Simulation summary

- scission of surface-bound COOH into surface-bound CO and OH on Rh(100): harmonic transition-state theory on RPBE//rev-vdW-DF2 (remark: the saddle is mainly another motion than the bond's breaking) log10 of the forward rate constant in s⁻¹ (200 °C) 9.1, log10 of the forward rate constant in s⁻¹ (300 °C) 9.9, log10 of the forward rate constant in s⁻¹ (400 °C) 10.5, log10 of the backward rate constant in s⁻¹ (300 °C, per site at unit coverages) 1.9
- reaction Ru(C2H5)Cp(CO)2* → RuCp(CO)2* + C2H5* on Ru(10-15) precovered with 4.1 C2H5 per nm², 1.69 nm² cell: harmonic transition-state theory on rev-vdW-DF2 (remark: this method missed its lab check on clean surfaces' barriers; may be too fast, as any rise to the separated fragments isn't counted) log10 of the forward rate constant in s⁻¹ (200 °C) 6.6, log10 of the forward rate constant in s⁻¹ (300 °C) 7.8, log10 of the forward rate constant in s⁻¹ (400 °C) 8.7